CdPb₅Se₆ [No. 12] | LAK (remark: doubtful: it includes the strain energy of another functional's geometry) | formation enthalpy -0.65 eV/atom
InSiTe₃ [No. 148] | r²SCAN+D3(BJ) | formation enthalpy -0.30 eV/atom
ZnHgSe₂ [No. 33] | r2SCAN | formation enthalpy -0.54 eV/atom
In4GaAs3Sb2 [R3m] | optB88-vdW | formation enthalpy -0.14 eV/atom
NaNbSe3 [R-3] | SevenNet-0+D3(BJ) (machine-learned potential) | formation enthalpy -0.78 eV/atom
Cd₃Be₂Se₅ [No. 160] | MACE-MPA-0 (machine-learned potential) | formation enthalpy -0.58 eV/atom
Sn₂Rh [No. 140] | PBEsol | formation enthalpy -0.46 eV/atom
Ag₈Te₃Se [No. 1] | PET-OMAD-S+D3(BJ) (machine-learned potential) | formation enthalpy 0.02 eV/atom
Al₃N₂P [No. 156] | HSE06 | formation enthalpy -0.93 eV/atom
Pd5AgSi [P4/mmm] | r²SCAN+SOC | formation enthalpy -0.36 eV/atom
Al₂B₄N₅As [No. 146] | LDA | formation enthalpy -0.98 eV/atom
MgCd3S4 [C2/m] | TM (remark: doubtful: it includes the strain energy of another functional's geometry) | formation enthalpy -0.84 eV/atom